Calculated properties

Q: What does DFT (LDA) give for CSi5Sn2 (Cmm2)?
A: The minimum optical phonon frequency ω_min at the Γ point (imaginary modes negative) is 82.64 cm^-1.

Q: What does optB88-vdW give for chalcopyrite AuInTe2?
A: The minimum optical phonon frequency ω_min at the Γ point (imaginary modes negative) is 11.47 cm^-1.